DFT results

Compound  Symmetry  System  Method  Remark  Heat of formation [eV/atom]
NbSeS  P-3m1  P-3m1 order with 12% unlike pairs  MS0  doubtful: it includes the strain energy of another functional's geometry  -0.90
SNF₃  Pnma, No. 62  -  SevenNet-0+D3(BJ) (machine-learned potential)  -  -0.87
LaPdSn₂  Cmcm, No. 63  -  HSE06  -  -0.94
V₆AlSn  P3, No. 143  -  r²SCAN+D3(BJ)-ATM  -  -0.15
CrCo₂Te₄  C2/m, No. 12  -  PET-OMat-S (machine-learned potential)  -  -0.15
Sn5Si8C  R3m  -  SevenNet-0 (machine-learned potential)  doubtful: it relaxed to a cell whose proportions differ from the given one's by over 8%  0.34
Tl₂LiAgBr₂Cl₂  Pmm2, No. 25  -  r²SCAN  doubtful: it includes the strain energy of another functional's geometry  -1.16
CsBiS₂  R3m, No. 160  -  PET-MAD-S 1.6 (machine-learned potential)  -  -0.92
Ti₃VCrN₅  R3m, No. 160  -  r²SCAN  doubtful  -1.59
MgTiPt6  P4/mmm  -  PBEsol  -  -0.79
Ba₂Au₆Tl₅Pb  Pm, No. 6  -  PBEsol  -  -0.33
Pb₄SnSe₅  R-3m, No. 166  -  r²SCAN  -  -0.62
Ti2NbMoC3  Cm  -  PET-OMat-S (machine-learned potential)  -  -0.65
Sc₄CuAuAg₆  I4mm, No. 107  -  vdW-DF3-opt1  -  -0.41
AuPd₂SnBi  P3m1, No. 156  -  WC  -  -0.02
Rh₂MnSe₆  C2/m, No. 12  -  r²SCAN  doubtful: it includes the strain energy of another functional's geometry  -0.48
Cu₂MnSiSe₄  Pmn2₁, No. 31  -  MACE-MPA-0 (machine-learned potential)  -  -0.36
Y₃MnAl₃Ga₂  P-62m, No. 189  -  MACE-MPA-0 (machine-learned potential)  -  -0.54
ordered Hf₀.₈Ti₀.₂S₀.₈Se₁.₂  P3m1, No. 156  -  PET-OMAD-S (machine-learned potential)  doubtful: it includes the strain energy of another functional's geometry  -1.39
Mg₂LaZnSb₃  P6₃/mmc, No. 194  -  r²SCAN  -  -0.70
YZnGa  P-6m2, No. 187  -  PBEsol  -  -0.60
CuInSi₂O₆  R3, No. 146  -  RPA@r²SCAN  -  -2.22
GeIrSi  Pnma, No. 62  -  PET-OMat-S (machine-learned potential)  -  -0.28
Ti4Ni2Si3Ge  Amm2  -  PBEsol  -  -0.77
Ba₂IrPtSe₆  Fm-3m, No. 225  -  MACE-MPA-0 (machine-learned potential)  -  -0.67
Lu₂MoO₆  I-42m, No. 121  -  PBEsol  -  -2.94
K₃LuH₂F₄  C2/m, No. 12  -  r²SCAN  -  -2.51
ZrNb₃Pt₈  Immm, No. 71  -  r²SCAN  -  -0.84
UIn  P4/mmm  -  PBEsol  -  0.17
Cd₅Al₂  C2/c, No. 15  -  PBEsol  -  0.11
Pt₅Au  P4/mmm, No. 123  -  PBEsol  -  0.02
SrPdFeSb2  F222  -  PET-OMat-S (machine-learned potential)  -  -0.45